| compound | space group | method | V/N [Å³/atom] |
|---|---|---|---|
| TaTiW6 intermetallic | P4/mmm | r2SCAN | 16.0 |